LDA predicts that AuS in C2/m (-2.25% biaxial strain in the (100) plane, other dimensions held) (remark: doubtful: it relaxed to a cell whose proportions differ from the given one's by over 8%) has a strain energy per atom of 9.894 meV/atom and a half-trace of the in-plane stress tensor (compression negative) of -3.949 GPa. HSE06 gives WGe2 in I4/mmm an electronic DOS in a window of about ±0.4 eV centered on the Fermi energy of 0.147 states/eV per atom.